compound & functional & remark & result \\
\hline
Al$_x$Ga$_{1-x}$As (x = 0.75)–Al$_x$Ga$_{1-x}$As (x = 0.0625) heterointerface on GaAs(001) & HSE06+SOC & - & conduction band offset (Al$_{0.0625}$Ga$_{0.9375}$As relative to Al$_{0.75}$Ga$_{0.25}$As) -0.190 eV; valence band offset (Al$_{0.75}$Ga$_{0.25}$As relative to Al$_{0.0625}$Ga$_{0.9375}$As) -0.397 eV; calculated E$_g$(Al$_{0.75}$Ga$_{0.25}$As) 1.96 eV; calculated E$_g$(Al$_{0.0625}$Ga$_{0.9375}$As) 1.37 eV \\
β-AlGaO$_3$–β-(Al$_x$Ga$_{1-x}$)$_2$O$_3$ (x = 0.625) heterointerface on β-AlIn$_{0.25}$Ga$_{0.75}$O$_3$(001) & a dielectric-dependent hybrid+SOC & - & conduction band offset (β-Al$_{1.25}$Ga$_{0.75}$O$_3$ relative to β-AlGaO$_3$) 0.195 eV; calculated E$_g$(β-AlGaO$_3$) 6.11 eV; calculated E$_g$(β-Al$_{1.25}$Ga$_{0.75}$O$_3$) 6.40 eV \\
Al0.0625Ga0.9375N/In0.125Ga0.875N on GaN(10−10) & HSE06+SOC & - & conduction band offset (In$_{0.125}$Ga$_{0.875}$N relative to Al$_{0.0625}$Ga$_{0.9375}$N) -0.367 eV; calculated E$_g$(Al$_{0.0625}$Ga$_{0.9375}$N) 3.32 eV; calculated E$_g$(In$_{0.125}$Ga$_{0.875}$N) 2.77 eV \\
Zn$_x$Cd$_{1-x}$Se (x = 0.6875)–Zn$_{0.5625}$Cd$_{0.1875}$Mg$_{0.25}$S$_{0.625}$Se$_{0.375}$ heterointerface on Zn$_{0.75}$Cd$_{0.25}$Se(001) & HSE06+SOC & - & conduction band offset (Zn$_{0.5625}$Cd$_{0.1875}$Mg$_{0.25}$S$_{0.625}$Se$_{0.375}$ relative to Zn$_{0.6875}$Cd$_{0.3125}$Se) 0.306 eV; valence band offset (Zn$_{0.6875}$Cd$_{0.3125}$Se relative to Zn$_{0.5625}$Cd$_{0.1875}$Mg$_{0.25}$S$_{0.625}$Se$_{0.375}$) 0.450 eV; calculated E$_g$(Zn$_{0.6875}$Cd$_{0.3125}$Se) 1.91 eV; calculated E$_g$(Zn$_{0.5625}$Cd$_{0.1875}$Mg$_{0.25}$S$_{0.625}$Se$_{0.375}$) 2.66 eV \\
Cd$_x$Mg$_{1-x}$Se (x = 0.0625)–AlAs$_{0.125}$P$_{0.25}$Sb$_{0.625}$ heterointerface on Cd$_{0.0625}$Mg$_{0.9375}$Se(110) & HSE06+SOC & this method failed a lab check: barrier for electrons & conduction band offset (AlAs$_{0.125}$P$_{0.25}$Sb$_{0.625}$ relative to Cd$_{0.0625}$Mg$_{0.9375}$Se) 0.128 eV \\
GaAs–In$_{0.1875}$Al$_{0.375}$Ga$_{0.4375}$As heterointerface on GaAs(001) & HSE06+SOC & - & conduction band offset (In$_{0.1875}$Al$_{0.375}$Ga$_{0.4375}$As relative to GaAs) 0.160 eV; valence band offset (GaAs relative to In$_{0.1875}$Al$_{0.375}$Ga$_{0.4375}$As) 0.136 eV; calculated E$_g$(GaAs) 1.30 eV; calculated E$_g$(In$_{0.1875}$Al$_{0.375}$Ga$_{0.4375}$As) 1.60 eV \\
AlAs$_{1-x}$Sb$_x$ (x = 0.125)–Al$_{0.75}$Ga$_{0.25}$As$_{0.9375}$Sb$_{0.0625}$ heterointerface on GaAs(001) & HSE06+SOC & - & conduction band offset (Al$_{0.75}$Ga$_{0.25}$As$_{0.9375}$Sb$_{0.0625}$ relative to AlAs$_{0.875}$Sb$_{0.125}$) 0.152 eV; valence band offset (AlAs$_{0.875}$Sb$_{0.125}$ relative to Al$_{0.75}$Ga$_{0.25}$As$_{0.9375}$Sb$_{0.0625}$) 0.00995 eV; calculated E$_g$(AlAs$_{0.875}$Sb$_{0.125}$) 1.62 eV; calculated E$_g$(Al$_{0.75}$Ga$_{0.25}$As$_{0.9375}$Sb$_{0.0625}$) 1.79 eV \\
In0.25Ga0.75Sb/Al0.8125Ga0.1875Sb on In0.9375Ga0.0625As(001) & HSE06+SOC & - & conduction band offset (Al$_{0.8125}$Ga$_{0.1875}$Sb relative to In$_{0.25}$Ga$_{0.75}$Sb) 0.428 eV; valence band offset (In$_{0.25}$Ga$_{0.75}$Sb relative to Al$_{0.8125}$Ga$_{0.1875}$Sb) 0.438 eV; calculated E$_g$(In$_{0.25}$Ga$_{0.75}$Sb) 0.426 eV; calculated E$_g$(Al$_{0.8125}$Ga$_{0.1875}$Sb) 1.29 eV \\
Si$_{1-x}$Ge$_x$ (x = 0.65625)–Si$_{0.65625}$Ge$_{0.21875}$Sn$_{0.125}$ heterointerface on Ge$_{0.9375}$Sn$_{0.0625}$(001) & HSE06+SOC & - & conduction band offset (Si$_{0.65625}$Ge$_{0.21875}$Sn$_{0.125}$ relative to Si$_{0.34375}$Ge$_{0.65625}$) -0.124 eV; valence band offset (Si$_{0.34375}$Ge$_{0.65625}$ relative to Si$_{0.65625}$Ge$_{0.21875}$Sn$_{0.125}$) 0.141 eV; calculated E$_g$(Si$_{0.34375}$Ge$_{0.65625}$) 0.575 eV; calculated E$_g$(Si$_{0.65625}$Ge$_{0.21875}$Sn$_{0.125}$) 0.592 eV \\
AlAs–Si$_{0.03125}$Ge$_{0.875}$Sn$_{0.09375}$ heterointerface on Ge(110) & HSE06+SOC & a layer has next to no gap; this method failed a lab check: barrier for electrons & conduction band offset (Si$_{0.03125}$Ge$_{0.875}$Sn$_{0.09375}$ relative to AlAs) -0.104 eV \\
Zn0.75Cd0.25S0.5Te0.5/Hg0.5Zn0.5S0.3125Se0.6875 on ZnSe(110) & HSE06+SOC & - & conduction band offset (Hg$_{0.5}$Zn$_{0.5}$S$_{0.3125}$Se$_{0.6875}$ relative to Zn$_{0.75}$Cd$_{0.25}$S$_{0.5}$Te$_{0.5}$) -1.05 eV; valence band offset (Zn$_{0.75}$Cd$_{0.25}$S$_{0.5}$Te$_{0.5}$ relative to Hg$_{0.5}$Zn$_{0.5}$S$_{0.3125}$Se$_{0.6875}$) 0.162 eV; calculated E$_g$(Zn$_{0.75}$Cd$_{0.25}$S$_{0.5}$Te$_{0.5}$) 1.89 eV; calculated E$_g$(Hg$_{0.5}$Zn$_{0.5}$S$_{0.3125}$Se$_{0.6875}$) 1.01 eV \\
AlSb–InAs$_{1-x}$Sb$_x$ (x = 0.6875) heterointerface on In$_{0.3125}$Ga$_{0.6875}$Sb(001) & HSE06+SOC & a layer has next to no gap & conduction band offset (InAs$_{0.3125}$Sb$_{0.6875}$ relative to AlSb) -1.08 eV; valence band offset (AlSb relative to InAs$_{0.3125}$Sb$_{0.6875}$) -0.387 eV; calculated E$_g$(AlSb) 1.41 eV \\
SrZrO$_3$–PbHfO$_3$ heterointerface on CaZrO$_3$(001) & a dielectric-dependent hybrid+SOC & this method failed a lab check: barrier for electrons & conduction band offset (PbHfO$_3$ relative to SrZrO$_3$) -1.54 eV \\
GaSb–In$_x$Al$_{1-x}$As (x = 0.5625) heterointerface on In$_{0.5625}$Al$_{0.4375}$As(001) & HSE06+SOC & - & conduction band offset (In$_{0.5625}$Al$_{0.4375}$As relative to GaSb) -0.462 eV; valence band offset (GaSb relative to In$_{0.5625}$Al$_{0.4375}$As) 1.09 eV; calculated E$_g$(GaSb) 0.661 eV; calculated E$_g$(In$_{0.5625}$Al$_{0.4375}$As) 1.29 eV \\
GaP/GaAs on GaAs0.625P0.375(001) & HSE06+SOC & - & conduction band offset (GaAs relative to GaP) 0.000341 eV; valence band offset (GaP relative to GaAs) -0.447 eV; calculated E$_g$(GaP) 1.83 eV; calculated E$_g$(GaAs) 1.39 eV \\
Si$_{1-x}$Ge$_x$ (x = 0.9375)–Si heterointerface on Si(001) & HSE06+SOC & - & conduction band offset (Si relative to Si$_{0.0625}$Ge$_{0.9375}$) -0.360 eV; valence band offset (Si$_{0.0625}$Ge$_{0.9375}$ relative to Si) 0.984 eV; calculated E$_g$(Si$_{0.0625}$Ge$_{0.9375}$) 0.498 eV; calculated E$_g$(Si) 1.12 eV \\
In$_{0.125}$Al$_{0.8125}$Ga$_{0.0625}$N–Al$_x$Ga$_{1-x}$N (x = 0.875) heterointerface on AlN(10$\bar{1}$0) & HSE06+SOC & - & conduction band offset (Al$_{0.875}$Ga$_{0.125}$N relative to In$_{0.125}$Al$_{0.8125}$Ga$_{0.0625}$N) 0.623 eV; calculated E$_g$(In$_{0.125}$Al$_{0.8125}$Ga$_{0.0625}$N) 4.48 eV; calculated E$_g$(Al$_{0.875}$Ga$_{0.125}$N) 5.30 eV \\
Al$_{0.75}$Ga$_{0.25}$As$_{0.4375}$Sb$_{0.5625}$–Al$_{0.25}$Ga$_{0.75}$As$_{0.5}$Sb$_{0.5}$ heterointerface on In$_{0.1875}$Al$_{0.8125}$As(001) & HSE06+SOC & - & conduction band offset (Al$_{0.25}$Ga$_{0.75}$As$_{0.5}$Sb$_{0.5}$ relative to Al$_{0.75}$Ga$_{0.25}$As$_{0.4375}$Sb$_{0.5625}$) 0.0374 eV; valence band offset (Al$_{0.75}$Ga$_{0.25}$As$_{0.4375}$Sb$_{0.5625}$ relative to Al$_{0.25}$Ga$_{0.75}$As$_{0.5}$Sb$_{0.5}$) -0.161 eV; calculated E$_g$(Al$_{0.75}$Ga$_{0.25}$As$_{0.4375}$Sb$_{0.5625}$) 1.24 eV; calculated E$_g$(Al$_{0.25}$Ga$_{0.75}$As$_{0.5}$Sb$_{0.5}$) 1.12 eV \\
In$_x$Ga$_{1-x}$As (x = 0.9375)–In$_{0.3125}$Al$_{0.5}$Ga$_{0.1875}$As heterointerface on In$_{0.75}$Al$_{0.25}$As(001) & HSE06+SOC & - & conduction band offset (In$_{0.3125}$Al$_{0.5}$Ga$_{0.1875}$As relative to In$_{0.9375}$Ga$_{0.0625}$As) 0.675 eV; valence band offset (In$_{0.9375}$Ga$_{0.0625}$As relative to In$_{0.3125}$Al$_{0.5}$Ga$_{0.1875}$As) 0.172 eV; calculated E$_g$(In$_{0.9375}$Ga$_{0.0625}$As) 0.333 eV; calculated E$_g$(In$_{0.3125}$Al$_{0.5}$Ga$_{0.1875}$As) 1.18 eV \\
BiScO3/BaTiO3 on BaTiO3(001) & a dielectric-dependent hybrid+SOC & this method failed a lab check: barrier for electrons & conduction band offset (BaTiO$_3$ relative to BiScO$_3$) -1.02 eV \\
In$_x$Ga$_{1-x}$As (x = 0.5)–In$_{0.625}$Al$_{0.25}$Ga$_{0.125}$As$_{0.8125}$P$_{0.1875}$ heterointerface on InP(001) & HSE06+SOC & - & conduction band offset (In$_{0.625}$Al$_{0.25}$Ga$_{0.125}$As$_{0.8125}$P$_{0.1875}$ relative to In$_{0.5}$Ga$_{0.5}$As) 0.262 eV; valence band offset (In$_{0.5}$Ga$_{0.5}$As relative to In$_{0.625}$Al$_{0.25}$Ga$_{0.125}$As$_{0.8125}$P$_{0.1875}$) 0.186 eV; calculated E$_g$(In$_{0.5}$Ga$_{0.5}$As) 0.652 eV; calculated E$_g$(In$_{0.625}$Al$_{0.25}$Ga$_{0.125}$As$_{0.8125}$P$_{0.1875}$) 1.10 eV \\
β-Al$_{1.25}$In$_{0.25}$Ga$_{0.5}$O$_3$–β-Al$_{1.5}$In$_{0.25}$Ga$_{0.25}$O$_3$ heterointerface on β-Ga$_2$O$_3$(001) & a dielectric-dependent hybrid+SOC & - & conduction band offset (β-Al$_{1.5}$In$_{0.25}$Ga$_{0.25}$O$_3$ relative to β-Al$_{1.25}$In$_{0.25}$Ga$_{0.5}$O$_3$) 0.205 eV; calculated E$_g$(β-Al$_{1.25}$In$_{0.25}$Ga$_{0.5}$O$_3$) 5.92 eV; calculated E$_g$(β-Al$_{1.5}$In$_{0.25}$Ga$_{0.25}$O$_3$) 6.21 eV \\
AlAs$_{1-x}$Sb$_x$ (x = 0.5625)–InP heterointerface on InP(110) & HSE06+SOC & - & conduction band offset (InP relative to AlAs$_{0.4375}$Sb$_{0.5625}$) -0.533 eV; valence band offset (AlAs$_{0.4375}$Sb$_{0.5625}$ relative to InP) 0.518 eV; calculated E$_g$(AlAs$_{0.4375}$Sb$_{0.5625}$) 1.40 eV; calculated E$_g$(InP) 1.38 eV \\
In$_{0.5625}$Ga$_{0.4375}$As$_{0.8125}$Sb$_{0.1875}$–Al$_x$Ga$_{1-x}$Sb (x = 0.375) heterointerface on GaSb(001) & HSE06+SOC & - & conduction band offset (Al$_{0.375}$Ga$_{0.625}$Sb relative to In$_{0.5625}$Ga$_{0.4375}$As$_{0.8125}$Sb$_{0.1875}$) 1.12 eV; valence band offset (In$_{0.5625}$Ga$_{0.4375}$As$_{0.8125}$Sb$_{0.1875}$ relative to Al$_{0.375}$Ga$_{0.625}$Sb) -0.192 eV; calculated E$_g$(In$_{0.5625}$Ga$_{0.4375}$As$_{0.8125}$Sb$_{0.1875}$) 0.129 eV; calculated E$_g$(Al$_{0.375}$Ga$_{0.625}$Sb) 1.06 eV \\